hybrid DFT (HSE06) predicts that the (110) surface of Ca2AuBi (Fm-3m) (10.6 Å film) has a calculated smallest valence-to-conduction band gap at the same k-point of 0.536 eV.
hybrid DFT (HSE06) predicts that the (11-20) surface of ScInSe2 (R-3m) (3.9 Å film) has a calculated smallest valence-to-conduction band gap at the same k-point of 2.634 eV.
hybrid DFT (HSE06) predicts that the (001) surface of scheelite-type CsTcO4 (I41/a) (13.9 Å film) has a calculated smallest valence-to-conduction band gap at the same k-point of 5.278 eV.
EV93 gives AlSiTe (R-3m) a calculated smallest valence-to-conduction band gap at the same k-point of 1.513 eV.